Calculated properties

Crystal	System	Method	Remark	Result
gas-phase abstraction Mo(PhEt)2 + OH → Mo(cyclo[C(CH2CH2)CHCHCHCHCH])(PhEt) + H2O	PhEt: ethylbenzene	ωB97X-D3(BJ)	-	q_Hirshfeld(Mo) in product 1 0.24 e; new O–H bond length in the second product 0.96 Å; O–H Mayer bond order in the second product (new bond) 1.00; q(O) (Hirshfeld, second product) -0.33 e
adsorbate-free Si(100) with tilted dimers in a p(2×2) arrangement	band of the symmetric N-C stretch of CH3 bonded to N (mixed with the rock of CH3 bonded to N; the higher in wavenumber of 2 such; 2 modes per cell) at the reacting site after the step HfCp(NMe2)3 → Hf(C5H5)(NMe2)2* + NMe2*, 1.2 nm² per periodic cell	DFT (PBEsol)	not checked against measurements; the product may have lower forms	infrared band strength per cell for out-of-plane polarisation 30 km/mol